[DFT-PBEsol] C diffusion in the Σ9 symmetric tilt grain boundary of fcc Au with (221) boundary plane and [1-10] tilt axis (remark: the same calculation in r2SCAN missed its lab check): energy of the substitutional C above the most stable state of C there = 0.33 eV, energy of the interstitial C above the most stable state of C there = 0.00 eV
[DFT-PBEsol] C diffusion along the coincidence interface of Cu(111) with N-terminated WC-type TaN(0001), 4:3 coincidence cell, rotation angle 30°, TaN strained by -0.6% and -0.6% (remark: the same calculation in r2SCAN missed its lab check; an idealized interface): energy of the substitutional C above the most stable state of C there = 0.00 eV, energy of the interstitial C above the most stable state of C there = 0.25 eV
[DFT (r2SCAN)] C diffusion along the Σ5 (210)[001] symmetric tilt grain boundary in fcc Cu (remark: this method missed its lab check): energy of the substitutional C above the most stable state of C there = 0.34 eV, energy of the interstitial C above the most stable state of C there = 0.00 eV
[RPBE] C diffusion along the [1-210] symmetric tilt boundary with a (10-13) boundary plane in hcp Ru (remark: the same calculation in r2SCAN missed its lab check): energy of the substitutional C above the most stable state of C there = 2.57 eV, energy of the interstitial C above the most stable state of C there = 0.00 eV
[RPBE+D4] C diffusion along the coincidence interface of Mo(110) with two sheets of graphene, 16:22 surface unit cell match, twist angle 6.2°, graphene strain -0.1% and -2.6% (remark: the same calculation in r2SCAN missed its lab check; an idealized interface; its electronic state is unsure; its dispersion energy is unsure): energy of the substitutional C above the most stable state of C there = 1.15 eV
[DFT (r2SCAN)] C diffusion in the Σ9 symmetric tilt grain boundary of fcc Rh with (114) boundary plane and [1-10] tilt axis (remark: this method missed its lab check): energy of the substitutional C above the most stable state of C there = 1.17 eV, energy of the interstitial C above the most stable state of C there = 0.00 eV
[r2SCAN+rVV10] C diffusion along the coincidence interface of Ru(0001) with two sheets of graphene, 13:16 surface unit cell match, twist angle 13.9°, graphene strain -1% and -1% (remark: the same calculation in r2SCAN missed its lab check; an idealized interface): energy of the substitutional C above the most stable state of C there = 0.31 eV, energy of the interstitial C above the most stable state of C there = 0.00 eV